First-principles data

r²SCAN run on MnP-type WP (space group #62) finished: net moment = 0.00 μB/atom
HSE06 run on orthorhombic RbCl₃ (space group #62) finished: net moment = 0.00 μB/atom
r2SCAN+rVV10 run on tetragonal Rb₃LuF₆ (space group #139) finished: net moment = 0.00 μB/atom
r2SCAN+rVV10 run on Sr2OsH6 (space group Fm-3m) finished: net moment = 0.00 μB/atom
r²SCAN run on cubic Ba₂BiSnO₆ (space group #225) finished: net moment = 0.00 μB/atom
r²SCAN run on hexagonal ordered K₀.₅Li₁.₅Hg (space group #191) finished: net moment = 0.00 μB/atom
GGA-PBE run on hexagonal Ca₃AlN (space group #194) finished: net moment = 0.00 μB/atom
r²SCAN run on hexagonal AgZn₃ (space group #194) finished: net moment = 0.00 μB/atom
r²SCAN run on Li3Al3SiCl16 (space group P-43n) finished: net moment = 0.00 μB/atom
r2SCAN+rVV10 run on trigonal RhIrTe₂ (space group #164) finished: net moment = 0.00 μB/atom
r²SCAN run on LuIn2Al (space group P4/mmm) finished: net moment = 0.00 μB/atom
GGA-PBE run on orthorhombic LiMgPd (space group #62) finished: net moment = 0.00 μB/atom
r²SCAN run on monoclinic ordered ZnSe₀.₅S₁.₅ (space group #4) finished: net moment = 0.00 μB/atom
r²SCAN run on tetragonal W₂ReAlSi₅ (space group #107) finished: net moment = 0.00 μB/atom
r²SCAN run on hexagonal MoP (space group #187) finished: net moment = 0.00 μB/atom
r²SCAN run on tetragonal Na₂MgSiS₄ (space group #121) finished: net moment = 0.00 μB/atom
r2SCAN+rVV10 run on NbTe3 (space group P21/m) finished: net moment = 0.00 μB/atom
r²SCAN run on monoclinic SnNbO₃Cl (space group #9) finished: net moment = 0.00 μB/atom
r²SCAN run on Y2Ru2Te (space group P63/mmc) (remark: the magnetic order is undecided) finished: net moment = 0.00 μB/atom
HSE06 run on rhombohedral YAuO₂ (space group #166) finished: net moment = 0.00 μB/atom
r2SCAN+rVV10 run on hexagonal Zr₃AsTe₃ (space group #176) finished: net moment = 0.00 μB/atom
r2SCAN+D4 run on Hg4As2BrCl (space group Pmma) finished: net moment = 0.00 μB/atom
r²SCAN run on tetragonal Zr₄TiTc₄ (space group #139) (remark: the magnetic order is undecided) finished: net moment = 0.00 μB/atom
r2SCAN+rVV10 run on Cs6PtPb8 (space group R-3) finished: net moment = 0.00 μB/atom
HSE06 run on rock-salt YbS finished: net moment = 0.00 μB/atom
GGA-PBE run on monoclinic CuTa₂Se₄ (space group #6) finished: net moment = 0.00 μB/atom
r²SCAN run on monoclinic Pd₅B₂ (space group #15) finished: net moment = 0.00 μB/atom
r²SCAN run on tetragonal ordered Na₀.₅Li₂.₅As (space group #123) finished: net moment = 0.00 μB/atom
r²SCAN run on orthorhombic LiNdTi₂O₆ (space group #57) (remark: 4f moments left out) finished: net moment = 0.00 μB/atom
r²SCAN run on eitelite Na₂Mg(CO₃)₂ finished: net moment = 0.00 μB/atom
r²SCAN run on cubic Cd₄PdS₄ (space group #215) finished: net moment = 0.00 μB/atom
r²SCAN run on monoclinic NiP₄ (space group #4) finished: net moment = 0.00 μB/atom